Zr3PtGa5 (space group P-62m, no. 189) was studied in MACE-MPA-0 (machine-learned potential), where its Voigt–Reuss–Hill shear modulus equals 51.94 GPa, its E_VRH equals 136.7 GPa, its elastic tensor component C11 equals 167.9 GPa, its elastic tensor component C12 equals 97.11 GPa, its elastic tensor component C13 equals 101.0 GPa and its elastic tensor component C33 equals 182.9 GPa. tetragonal WB was studied in PET-OMat-S (machine-learned potential), where its Voigt–Reuss–Hill shear modulus equals 172.6 GPa, its E_VRH equals 441.9 GPa, its elastic tensor component C11 equals 531.2 GPa, its elastic tensor component C12 equals 229.4 GPa, its elastic tensor component C13 equals 241.1 GPa and its elastic tensor component C33 equals 534.0 GPa. Measurements on WB (β, orthorhombic Bf CrB-type, Cmcm) find a Young's modulus of 608 GPa. Within SevenNet-0 (machine-learned potential), MnCo2Si (space group Fm-3m, no. 225) (in the unit cell of MnRh2Si) is found to have a Voigt–Reuss–Hill shear modulus of 37.85 GPa, an E_VRH of 102.2 GPa, an elastic tensor component C11 of 149.4 GPa, an elastic tensor component C12 of 96.51 GPa, an elastic tensor component C44 of 48.09 GPa and a Poisson's ratio (Voigt–Reuss–Hill average) of 0.351. Sc3Pt (space group Cmcm, no. 63) was studied in PET-OMat-S (machine-learned potential), where its Voigt–Reuss–Hill shear modulus equals 18.00 GPa, its E_VRH equals 49.79 GPa, its Poisson's ratio (Voigt–Reuss–Hill average) equals 0.383, its longitudinal sound speed in the polycrystalline material equals 3.896 km s⁻¹, its aggregate shear-wave velocity VS equals 1.695 km s⁻¹ and its θD^el equals 203.8 K.